Calculated properties

We ran vdW-DF-cx on a (100) slab of tetragonal Cr2Tl (I4/mmm, No. 139) (7.6 Å thick layer) (remark: doubtful: it includes the strain energy of another functional's geometry) and found that its γ_surf is 1.8 J/m^2. When the (001) surface of rock-salt TiN (Fm-3m) (16.8 Å film) is calculated with DFT (PBE) (remark: doubtful: it includes the strain energy of another functional's geometry), the γ_surf is 1.1 J/m^2. When the (11-20) surface of rhombohedral BiAlO3 (R3c) (10.8 Å film) is calculated with DFT (PBEsol) (remark: doubtful: it includes the strain energy of another functional's geometry), the γ_surf is 1.4 J/m^2. When the (010) surface of InGaAlP3 (Cm) (4.0 Å film) is calculated with LAK (remark: doubtful: it includes the strain energy of another functional's geometry), the γ_surf is 0.7 J/m^2. When a (001) slab of monoclinic Ni3Sn4 (C2/m, No. 12) (5.1 Å thick layer) is calculated with PET-OMat-S (machine-learned potential), the γ_surf is 0.8 J/m^2. We ran DFT (PBE) on the (100) surface of InAl4Sb5 (Imm2) (6.7 Å film) and found that its γ_surf is 0.5 J/m^2. We ran DFT (PBE) on a (0001) slab of ilmenite-type magnesium metastannate (9.3 Å thick layer) (remark: doubtful: it includes the strain energy of another functional's geometry) and found that its γ_surf is 1.0 J/m^2. When the (10-10) surface of HfTa2C3 (P-3m1) (11.1 Å film) is calculated with SevenNet-0 (machine-learned potential), the γ_surf is 3.4 J/m^2. We ran DFT (PBEsol) on a (11-20) slab of rhombohedral silver tantalate (R-3c, No. 167) (8.2 Å thick layer) and found that its γ_surf is 1.1 J/m^2. When the (111) surface of Cu3Pt (Pm-3m) (8.6 Å film) is calculated with MACE-MPA-0 (machine-learned potential), the γ_surf is 1.3 J/m^2. We ran DFT (PBE) on a (11-20) slab of trigonal PtSeTe (P3m1, No. 156) (3.9 Å thick layer) and found that its γ_surf is 0.5 J/m^2. We ran PET-OMAD-S (machine-learned potential) on a (010) slab of orthorhombic Cu2ClBr (Pmc2_1, No. 26) (6.6 Å thick layer) and found that its γ_surf is 0.0 J/m^2. When a (010) slab of orthorhombic cobalt arsenide (Pnma, No. 62) (3.5 Å thick layer) is calculated with r2SCAN+rVV10 (remark: doubtful: it includes the strain energy of another functional's geometry), the γ_surf is 1.0 J/m^2. We ran DFT (PBEsol) on a (010) slab of D011 nickel trialuminide (7.3 Å thick layer) and found that its γ_surf is 1.7 J/m^2. We ran PET-OMat-S (machine-learned potential) on a (0001) slab of β-silicon nitride (5.9 Å thick layer) and found that its γ_surf is 2.6 J/m^2. Measurements on Si3N4 (phase not stated) find a mean surface energy of 1.8 J/m² (clean powder). When a (111) slab of platinum (16.0 Å thick layer) is calculated with MACE-MPA-0 (machine-learned potential), the γ_surf is 1.7 J/m^2. As measured, Pt (Fm-3m) has a mean surface energy of 2.28 J/m² (solid at melting point). When the (11-20) surface of wurtzite AlAs (P63mc) (12.0 Å film) is calculated with DFT (PBEsol), the γ_surf is 0.7 J/m^2. We ran MACE-MPA-0 (machine-learned potential) on a (110) slab of gallium arsenide (18.3 Å thick layer) and found that its γ_surf is 0.6 J/m^2. When it is measured, the surface energy is 0.86 J/m² (zinc-blende, (110) face). We ran r2SCAN+rVV10 on the (100) surface of LaRhSi3 (I4mm) (8.6 Å film) (remark: doubtful: it includes the strain energy of another functional's geometry) and found that its γ_surf is 1.4 J/m^2. When the (001) surface of HfO2 (Pbca) (15.1 Å film) is calculated with vdW-DF-cx (remark: doubtful: it includes the strain energy of another functional's geometry), the γ_surf is 2.0 J/m^2. We ran PET-OMAD-S (machine-learned potential) on a (11-20) slab of rhombohedral K2HCl (R-3m, No. 166) (4.3 Å thick layer) and found that its γ_surf is 0.2 J/m^2. We ran DFT (PBEsol) on a (11-20) slab of θ-tantalum nitride (P-6m2, No. 187) (10.2 Å thick layer) and found that its γ_surf is 3.5 J/m^2. We ran DFT (PBEsol) on a (100) slab of orthorhombic Al2PAs (Pmn2_1, No. 31) (7.9 Å thick layer) and found that its γ_surf is 0.9 J/m^2. When a (100) slab of perovskite lutetium chromite (11.0 Å thick layer) is calculated with DFT (PBEsol) (remark: not the ground state), the γ_surf is 1.7 J/m^2. We ran DFT (PBE) on the (100) surface of W2Mo (C2/m) (14.3 Å film) and found that its γ_surf is 3.6 J/m^2. We ran PET-OMat-S (machine-learned potential) on a (11-20) slab of trigonal RhCo2 (P-3m1, No. 164) (5.2 Å thick layer) and found that its γ_surf is 2.4 J/m^2. When a (010) slab of thenardite-type silver sulfate (14.2 Å thick layer) is calculated with DFT (PBEsol), the γ_surf is 0.2 J/m^2. When the (100) surface of NaScZn4N4 (P2/m) (5.8 Å film) is calculated with r2SCAN+D3(BJ), the γ_surf is 1.1 J/m^2. We ran DFT (PBEsol) on a (010) slab of rhombohedral In4AlP3Sb2 (R3m, No. 160) (8.6 Å thick layer) and found that its γ_surf is 0.5 J/m^2. When a (11-20) slab of hcp aluminum (7.1 Å thick layer) is calculated with EAM (force field), the γ_surf is 0.8 J/m^2. In experiments on Al (phase not stated), the mean surface energy is 1.08 J/m² (at melting point). When a (100) slab of orthorhombic SnGeO4 (Cmmm, No. 65) (6.5 Å thick layer) is calculated with DFT-LDA (remark: doubtful: it includes the strain energy of another functional's geometry), the γ_surf is 1.2 J/m^2. When a (110) slab of body-centered cubic tantalum (13.9 Å thick layer) is calculated with WC (remark: doubtful: it includes the strain energy of another functional's geometry), the γ_surf is 2.6 J/m^2. Measurements on Ta (bcc, Im-3m) find a mean surface energy of 2.8 J/m².